r2SCAN meta-GGA gives an Y–vacancy defect pair (Y_Ca–Vac_Ca) in calcium fluoride (CaF2) (Fm-3m) (lowest-energy configuration for each charge state) (remark: not checked against measurements) a relaxation volume (charge -1, Fermi level at the valence band top) of 10.1 Å³, a relaxation volume (charge -1, Fermi level at the conduction band bottom) of -0.7 Å³, a slope of the formation energy with tensile biaxial strain in the (001) plane (charge -1, Fermi level at the valence band top, minimum over orientations) of -85 meV/%, a slope of the formation energy with tensile biaxial strain in the (001) plane (charge -1, Fermi level at the valence band top, maximum over orientations) of -79 meV/%, a slope of the formation energy with tensile strain under uniaxial stress along [110] (charge -1, Fermi level at the valence band top, minimum over orientations) of -25 meV/% and a slope of the formation energy with tensile strain under uniaxial stress along [110] (charge -1, Fermi level at the valence band top, maximum over orientations) of -20 meV/%.
HISS predicts that Ge-site Os in rutile germanium oxide (P42/mnm) (μ_tot(q = +2) = 0 μB, μ_tot(q = +1) = 1 μB) (remark: a lower electronic state was found; such values missed their lab check) has a vertical emission energy if radiative (electron capture at charge +2) of 3.07 eV, a vertical photoionization energy (electron release from charge +1) of 4.79 eV, a vertical emission energy if radiative (hole capture at charge +1) of 0.25 eV and a vertical photoionization energy (hole release from charge +2) of 1.97 eV.
HSE06 hybrid DFT predicts that interstitial O near the interface of monoclinic HfO2(001) on amorphous SiO2 (5.5 Å into the amorphous SiO2 from interface 1, bonded to 1 O at charge +2, bonded to 2 Si at charge -2) (remark: one site in one model; its depth differs with its charge; this method missed its lab check) has an isotropic O-17 hyperfine coupling of the atom with the most spin (charge state -1) of -46.4 MHz.
B2GP-PLYP-D3(BJ)//ωB97X-D3(BJ) gives the gas-phase dissociative ionization e⁻ + AlH2(SMe) → AlH2 + SMe⁺ (rearranged) + 2 e⁻ (remark: not checked against measurements) a thermochemical threshold energy at 0 K of 11.76 eV.
r2SCAN+rVV10 gives a neutral Te atom on Si's site in clean strained Si(001)-(2×1), ε∥ = +1.5% (A = 2.44 nm² per surface cell) (remark: this method missed its lab check; may include the trapping of the dopant's carrier) a segregation energy from the ninth atomic layer to the second atomic layer (negative if favourable) of -1.28 eV and a segregation energy from the ninth atomic layer to the sixth atomic layer (negative if favourable) of -0.39 eV.
r2SCAN+rVV10 predicts that perovskite BaTiO3:Ca,Hf (2 Ca_Ba + 2 Hf_Ti per 8 f.u.) (quasi-random site occupation (one cell), zero-stress geometry) (remark: not checked against measurements) has an energy relative to 0.75 perovskite BaTiO3 + 0.25 perovskite CaHfO3 of 114.9 meV per formula unit.
PBE0-D3(BJ)/SMD//B3LYP-D4 with no outer waters predicts that the aqueous conversion of [Y(NH2O)(H2O)6]²⁺ (distorted dodecahedral, singlet, ligand bound by 1 O on N and 1 amine N) to [Y(NH2OH)(OH)(H2O)6]²⁺ (dodecahedral, singlet, ligand bound by 1 O on N, protonated at amine N) (balanced by liquid water; ligand, in any protonation state: hydroxylamine) (remark: not checked against measurements) has a standard Gibbs energy change at 25 °C of 9.2 kJ/mol.
G0W0@ωB97X-D3(BJ)//ωB97X-D3(BJ) predicts that gaseous InCl3(NMe3) (name: trichloro(trimethylamine)indium) (remark: not checked against measurements) has a binding energy of occupied level 8 (counted from the highest, with levels of like energy grouped) of 14.6 eV, a binding energy of occupied level 9 (counted from the highest, with levels of like energy grouped) of 15.5 eV, a binding energy of occupied level 10 (counted from the highest, with levels of like energy grouped) of 17.4 eV, a binding energy of occupied level 11 (counted from the highest, with levels of like energy grouped) of 18.0 eV, a binding energy of occupied level 12 (counted from the highest, with levels of like energy grouped) of 21.2 eV and a binding energy of occupied level 13 (counted from the highest, with levels of like energy grouped) of 23.6 eV.
r2SCAN meta-GGA predicts that a Mg–H defect pair (Mg_Al–H_i) in wurtzite aluminum nitride (P63mc) (total magnetic moment 0 μB for q = 0 and 1 μB for q = -1, metastable configuration at q = -1) (remark: one charge is never the lowest (negative U); one vibration describes it poorly; from an extrapolated curve; such barriers missed their lab check, and real ones can be far lower) has a classical capture barrier from the configuration-coordinate curves (electron capture at charge 0) of 0.59 eV and a Marcus capture barrier (electron capture at charge 0) of 0.49 eV.
ωB97M-V//ωB97X-D3(BJ) gives gaseous BMe(NC4H8) (name: methyl(pyrrolidino)boron) (remark: not checked against measurements) an adiabatic ionization energy of 5.35 eV.
DD-RSH-CAM predicts that Zn-site Gd in sphalerite zinc telluride has a distance from the Gd atom to its nearest neighbour, Te (charge +1) of 2.92 Å, a displacement of the Gd atom from the lattice site (charge +1) of 1.91 Å, a distance from the Gd atom to its nearest neighbour, Zn (charge 0) of 2.89 Å, a displacement of the Gd atom from the lattice site (charge 0) of 2.29 Å, a distance from the Gd atom to its nearest neighbour, Zn (charge -1) of 2.86 Å and a displacement of the Gd atom from the lattice site (charge -1) of 0.28 Å.
harmonic transition-state theory on RPBE//rev-vdW-DF2 predicts that the elementary step Ti(CH3)Cl3(ads) + Al(ads) → Ti(CH3)Cl2(ads) + AlCl(ads) on Al-terminated Al3Ti(110) at a precoverage of 17.1 Al nm⁻² (in-plane cell area 1.4 nm²) (remark: the surface itself rearranges; the layer rearranges into a higher form than its reference, and a lower one may exist; the program warned about an electronic state; the barrier may be too low, as DFT didn't follow the whole path; DFT didn't follow the whole path; may be too fast, as any rise to the separated fragments isn't counted) has a log10 of the forward rate constant in s⁻¹ (200 °C, per site at unit coverages) of 13.0, a log10 of the forward rate constant in s⁻¹ (300 °C, per site at unit coverages) of 13.1 and a log10 of the forward rate constant in s⁻¹ (400 °C, per site at unit coverages) of 13.1.
HISS predicts that a C–vacancy defect pair (C_N–Vac_N) in beta-silicon nitride (at N sites with 3 Si neighbors (average 1.73 Å) and 3 Si neighbors (average 1.74 Å), spin moment 0 μB in the +2 charge state and 1 μB in the +1 charge state, with the +1 charge state in a metastable structure) (remark: one charge is never the lowest (negative U); such values missed their lab check) has a vertical emission energy if radiative (electron capture at charge +2) of 2.49 eV, a vertical photoionization energy (electron release from charge +1) of 6.40 eV, a vertical emission energy if radiative (hole capture at charge +1) of 0.22 eV and a vertical photoionization energy (hole release from charge +2) of 4.13 eV.
optB86b-vdW on r2SCAN geometries gives Cd migration by the vacancy mechanism in Ta2AlC (P63/mmc) (on Al's site, paired with a vacancy of Al) (remark: the same calculation in r2SCAN missed its lab check) an activation energy of diffusion at a fixed vacancy concentration of 0.71 eV.
transition-state theory on r2SCAN+rVV10 gives a single Nb adatom on bare CoSi2(111), ending in a Si-Co-Si trilayer (remark: this method missed its lab check on barriers) a rate per path of hopping in the easiest direction (25 °C) of 3.7e-27 s⁻¹, a rate per path of hopping in the easiest direction (100 °C) of 2.8e-19 s⁻¹, a rate per path of hopping in the easiest direction (250 °C) of 2.8e-10 s⁻¹ and a rate per path of hopping in the easiest direction (400 °C) of 2.7e-05 s⁻¹.
TASK predicts that missing O atom near the interface of a HfO2 film on Ge(001) (Ge(001)/a-HfO2, lower interface (#2), 4.4 Å into the HfO2, bonded to 3 Hf) (remark: one site in one model; shallow levels aren't counted; a lower structure may be missing) has a stable charge across the gap of Ge of 2 e.